First-principles data

compound  space group  case  theory  remark  mean electron effective mass [electron masses]  measured
BaCuBiTe3  P21/m  -  DFT (r2SCAN)  -  0.24  -
Al3GaSe4TeS  Pm  -  DFT (PBEsol)  -  0.38  -
cesium tetrafluoroarsenate(III) (CsAsF4)  C2  -  hybrid DFT (HSE06)  -  1.28  -
MgHgZnTe3  Cm  -  r2SCAN+D4  -  0.11  -
KHBr2  P63/mmc  -  hybrid DFT (HSE06)  -  0.43  -
K2AsOF5  I4mm  -  OFR2  -  0.81  -
ZrOTe  P4/nmm  -  rVV10  -  1.07  -
Ga2Sc3InN6  P1  -  DFT (PBEsol)  doubtful: it relaxed to a cell whose proportions differ from the given one's by over 8%  0.35  -
SnGeBi4Te8  Cm  nanosheet, number of layers: 1  rev-vdW-DF2  doubtful: the gap is so narrow that the bands may be inverted  0.09  -
YSc2AlInN5  C2/m  -  DFT (LDA)  doubtful  0.40  -
HfTiSnS6  Cm  -  r2SCAN+D3(BJ)  -  0.71  -
In3AlO6  P-6m2  -  DFT (PBEsol)  -  0.20  -
silicon carbide (SiC)  R3m  -  DFT (LDA)  -  0.34  SiC (α, wurtzite, P63mc): electron mass 0.6 m_e
GeSbTe  Pnna  nanosheet, number of layers: 1  HISS  -  1.22  -
FeGeOSe  Pca21  -  HSEsol  not the ground state; doubtful  1.72  -
HHgOF  Pmn21  -  DFT (PBEsol)  doubtful: the gap is so narrow that the bands may be inverted  0.46  -
InAl2As2Sb  I-4m2  -  DFT (r2SCAN)  -  0.11  -
Ag2Hg6BiSbO12  R-3  -  DFT (PBEsol)  doubtful: the gap is so narrow that the bands may be inverted  0.69  -
Bi4TeS5  Pmn21  -  r2SCAN+D3(BJ)  -  0.29  -
Ca6SO2Cl6  P-31m  -  rVV10  -  0.83  -
CoAsO4  C2/m  nanosheet, 2-layer-thick film  HSE06+D3  -  0.81  -
WMoS2Te2  Pm  -  TASK  doubtful  0.67  -
BaSr5O6  C2/m  -  DFT (PBEsol)  doubtful  0.50  -
Cr2CuAgSbS6  C2  -  DFT (LDA)  -  0.47  -
Ba2HgPSb  P21/m  -  TASK  -  0.26  -
MgPb4Se5  C2/m  -  HSEsol  -  0.20  -
GaAlSeS  P-3m1  -  r2SCAN+D3(BJ)  -  0.53  -
Cu2SnCl6  R3  nanosheet, 4-layer-thick film  r2SCAN+D3(BJ)  -  0.45  -
InGa3Al2N6  C2  -  DFT (PBEsol)  -  0.19  -
SrNi2F6  P-31m  -  optPBE-vdW  doubtful  5.24  -
RhAsP  P21/c  -  WC  doubtful  0.42  -
Ga8Te5Se2S  Pm  -  r2SCAN+D3(BJ)  -  0.28  -